Zr₃CoGa₃ (space group C2/m, No. 12)
functional: r²SCAN
orbital-resolved DOS at EF for Zr 4d (eV⁻¹ per Zr atom): 0.81
orbital-resolved DOS at EF for Co 3d (eV⁻¹ per Co atom): 0.60
orbital-resolved DOS at EF for Ga 4s (eV⁻¹ per Ga atom): 0.009
orbital-resolved DOS at EF for Ga 4p (eV⁻¹ per Ga atom): 0.16

Ba₂Ag₂SeS₂ (space group C2/m, No. 12)
functional: r²SCAN+rVV10
modulus of elasticity in shear: 19.3 GPa
modulus of elasticity in tension: 51.0 GPa
transverse contraction ratio: 0.32
density ρ: 5.37 g/cm3
B: 46.9 GPa
universal anisotropy: 1.1

LiCoSe₂ (space group P3̄m1, No. 164)
functional: r²SCAN
me* in the ab plane: 0.70 m_0
c-axis electron effective mass: 0.98 m_0

TlGdTe₂ (space group R3̄m, No. 166)
functional: r²SCAN+rVV10
net magnetic moment μ: 0.0 Bohr magnetons per atom

MnTeO4 (space group Cmmm)
functional: r²SCAN+U
DOS(EF): 0.15 per eV per atom

CaMgBi₃ (space group Pbcm, No. 57)
functional: r²SCAN+rVV10
average net Bader charge per Ca atom: 1.37 e
average net Bader charge per Mg atom: 1.49 e
average net Bader charge per Bi atom: -0.95 e

Y5SbP4 (space group R-3m)
functional: r²SCAN
mean atomic volume: 24 Å³ per atom

CaLaNi₄Ge₄ (space group P4/mmm, No. 123)
functional: r²SCAN
first-neighbor distance r(Ni–Ge): 2.36 Å
first-neighbor distance r(Ca–Ge): 3.20 Å
first-neighbor distance r(La–Ge): 3.22 Å